Compound & Symmetry & Case & Method & Remark & Result \\
\hline
ordered Si0.5Ge0.25Sn0.25 & P-4m2 & -1% (001) biaxial strain & PET-MAD-S 1.6 (machine-learned potential) & - & lowest zone-center optical phonon frequency (negative if imaginary) 84.72 1/cm \\
ordered Sn0.5Ge0.25Si0.25O2 & Cmm2 & -1.5% (010) biaxial strain & rigid-ion Morse (force field) & - & lowest zone-center optical phonon frequency (negative if imaginary) 160.9 1/cm \\
AgAlHf2O6 & P4/mmm & - & MACE-MPA-0 (machine-learned potential) & - & lowest zone-center optical phonon frequency (negative if imaginary) -334.7 1/cm \\
YGa3Al2N6 & P3m1 & - & PET-OMAD-S (machine-learned potential) & - & lowest zone-center optical phonon frequency (negative if imaginary) 32.97 1/cm \\
SrAuSi3 & I4mm & +0.75% (001) biaxial strain & PET-OMAD-S (machine-learned potential) & - & lowest zone-center optical phonon frequency (negative if imaginary) 98.10 1/cm \\
Ni2NCl & P-4m2 & - & PET-OMat-S (machine-learned potential) & - & lowest zone-center optical phonon frequency (negative if imaginary) 120.1 1/cm \\
wurtzite InSb & P63mc & - & DFT-PBEsol & - & lowest zone-center optical phonon frequency (negative if imaginary) 26.41 1/cm \\
CuAlTe2 & I-42d & -1.2% uniaxial strain along [110] & SevenNet-l3i5 (machine-learned potential) & - & lowest zone-center optical phonon frequency (negative if imaginary) 57.31 1/cm \\
ordered Mg0.5Cd0.5Ga2O4 & F-43m & +1% (001) biaxial strain & DFT-PBE & - & lowest zone-center optical phonon frequency (negative if imaginary) 120.1 1/cm; mean high-frequency relative permittivity 4.158; directionally averaged long-wavelength refractive index 2.039; linear birefringence (e-ray index minus o-ray index) -0.006 \\
TaSnTe4 & - & 2D sheet, +3% in-plane biaxial strain & DFT-r2SCAN & - & lowest zone-center optical phonon frequency (negative if imaginary) -78.16 1/cm \\
ordered MoS1.5Se0.5 & P3m1 & uniaxial strain ε = +3% along [1-100] & GFN1-xTB (tight binding) & doubtful: it relaxed to a cell whose proportions differ from the given one's by over 8% & lowest zone-center optical phonon frequency (negative if imaginary) 18.70 1/cm \\
TaCo2Al & P4/mmm & - & SevenNet-l3i5 (machine-learned potential) & doubtful: it relaxed to a cell whose proportions differ from the given one's by over 8% & lowest zone-center optical phonon frequency (negative if imaginary) 111.2 1/cm \\